Computed values

With DD-r²SCAN, we obtain for a vacancy of Hf next to a vacancy of O in monoclinic HfO2 (P21/c) (on the O site with 3 Hf neighbours at a mean 2.08 Å, net spin 0 μB at charge -2 and 1 μB at charge -3, in a metastable form at charge -2) a mass-weighted displacement ΔQ between charge states -2 and -3 of 3.53 amu^½ Å and a maximum atomic displacement between charge states -2 and -3 of 0.17 Å. Calculations on Au_Si–Mn_i in Si (silicon) (total spin moment of 4 μB in the 0 charge state and 5 μB in the -1 charge state) with r²SCAN yield a mass-weighted displacement ΔQ between charge states 0 and -1 of 1.34 amu^½ Å and a maximum atomic displacement between charge states 0 and -1 of 0.07 Å. With DD-r²SCAN, we obtain for P_N–H_i in GaN (gallium nitride) (net spin moment: 1 μB for charge 0, 0 μB for charge -1, metastable defect configuration for charge 0) (remark: one charge is never the lowest (negative U)) a mass-weighted displacement ΔQ between charge states 0 and -1 of 1.90 amu^½ Å and a maximum atomic displacement between charge states 0 and -1 of 0.21 Å. Calculations on Fe_Si in 4H-silicon carbide (at a hexagonal (h) Si lattice site, total spin moment 5 μB in the -1 charge state and 4 μB in the -2 charge state) with r²SCAN (remark: one charge would lose its carrier to a band) yield a mass-weighted displacement ΔQ between charge states -1 and -2 of 0.43 amu^½ Å and a maximum atomic displacement between charge states -1 and -2 of 0.04 Å.